Crystal & Symmetry & Theory & Remark & Heat of formation [eV per atom] & expt. \\
\hline
Zr$_2$ScRh$_3$ & Immm, orthorhombic & r²SCAN & - & -0.92 & - \\
HgGaCl$_4$ & P-1, triclinic & rev-vdW-DF2 & - & -1.06 & - \\
Ba$_2$Ag$_4$Sn$_3$As & P-4m2, tetragonal & vdW-DF-cx & doubtful: it includes the strain energy of another functional's geometry & -0.43 & - \\
KLiSe & P4/nmm, tetragonal & WC & doubtful: it includes the strain energy of another functional's geometry & -1.33 & - \\
CsCrP$_2$S$_7$ & C2, monoclinic & HSE & - & -0.72 & - \\
SnPb$_4$S$_2$Te$_3$ & I4mm, tetragonal & WC & doubtful: it includes the strain energy of another functional's geometry & -0.43 & - \\
InCdCrBr6 & P312 & r²SCAN & doubtful: it includes the strain energy of another functional's geometry & -1.10 & - \\
CsRb$_2$BiO$_4$ & I-42m, tetragonal & vdW-DF-cx & - & -1.40 & - \\
SrCu$_3$ & R-3m, rhombohedral & RPA@r2SCAN & - & -0.05 & - \\
Fe$_7$Co$_5$PtNi & P4mm, tetragonal & GGA-PBEsol & - & -0.02 & - \\
HfZr2Ag & P4/mmm & AM05 & doubtful: it includes the strain energy of another functional's geometry & -0.09 & - \\
NbN & Cmcm, orthorhombic & RPA@r2SCAN & - & -1.05 & NbN (phase not stated): formation enthalpy = -56.2 kcal/mol (298 K) \\
Fe$_4$Ga$_5$Si$_3$ & C2, monoclinic & MACE-MPA-0 (machine-learned potential) & - & -0.08 & - \\
UPdSb2 & P4/nmm & BLYP & doubtful: it includes the strain energy of another functional's geometry & -0.30 & - \\
CsKSF$_6$ & P312, trigonal & SevenNet-l3i5 (machine-learned potential) & - & -2.10 & - \\
Y$_3$PdMg$_2$ & P4/mmm, tetragonal & MS-PBEl & doubtful: it includes the strain energy of another functional's geometry & -0.37 & - \\
HfZr$_2$NbO$_8$ & I4/mmm, tetragonal & LAK & doubtful: it includes the strain energy of another functional's geometry & -3.44 & - \\
Ti$_2$CoZn & P4/mmm, tetragonal & GGA-PBEsol & - & -0.29 & - \\
ScMnGa & P4/nmm, tetragonal & GGA-PBEsol & - & -0.34 & - \\
BaSr3Au4Si4 & C2/m & GGA-PBEsol & - & -0.64 & - \\
Au$_2$TeBr$_6$ & R-3, rhombohedral & r2SCAN+D3(BJ) & - & -0.37 & - \\
Sr3Cu2Zn2As4 & P-3m1 & HSE & doubtful: it includes the strain energy of another functional's geometry & -0.88 & - \\
Fe4PdMn4 & I4/mmm & r²SCAN & - & 0.07 & - \\
MgTiN$_2$ & R-3m, rhombohedral & SevenNet-0 (machine-learned potential) & - & -1.38 & - \\
GeSnSSe & Pmm2, orthorhombic & LDA & doubtful: it includes the strain energy of another functional's geometry & -0.34 & - \\
MgAgHg$_2$Te$_4$ & Ama2, orthorhombic & GGA-PBEsol & - & -0.23 & - \\
La$_6$UO$_{12}$ & R-3, rhombohedral & MACE-MPA-0 (machine-learned potential) & - & -3.67 & - \\
ZrAs$_2$O$_6$F$_2$ & P-3m1, trigonal & rev-vdW-DF2 & - & -2.10 & - \\
CaH$_2$F$_4$ & Fddd, orthorhombic & vdW-DF2 & - & -2.80 & - \\
Ga$_3$B$_3$As$_4$Sb$_2$ & P3m1, trigonal & LDA & doubtful: it includes the strain energy of another functional's geometry & 0.15 & - \\
Sr$_3$GeS & Pm-3m, cubic & BEEF-vdW & - & -0.94 & - \\
ZnGa$_2$GeO$_6$ & P-3m1, trigonal & r2SCAN+D3(BJ) & - & -1.81 & - \\